Simulation summary

| compound | symmetry | functional | result |
|---|---|---|---|
| SrGaBi2 | P4/nmm, no. 129 | r²SCAN+rVV10 | DOS-weighted average of E − E_F over occupied Bi 6p states -2.47 eV |
| K3UF7 | I4_1/a, no. 88 | r²SCAN+U | F 2p PDOS per atom integrated over occupied states 5.6; mean energy of the filled fluorine 2p states measured from the valence band edge -4.54 eV |